Computed values

At the GGA-PBEsol level, a two-dimensional crystal of GeP [R3m] (3 layers) (remark: doubtful) shows an ionization energy of 4.99 eV.